First-principles data

Crystal	Symmetry	System	Theory	Cell volume per atom [A^3/atom]
Rb<sub>2</sub>SCl<sub>4</sub>	I4/mmm	-	DFT (r2SCAN)	32.6
Ga<sub>3</sub>Al<sub>5</sub>As<sub>8</sub>	Cm	Cm atomic arrangement with 50% mixed pairs	DFT (r2SCAN)	22.8
Ta<sub>6</sub>NiAl	Pm-3	-	PET-OMat-S (machine-learned potential)	17.0
MgPt<sub>2</sub>Ga	Fm-3m	-	WC	15.1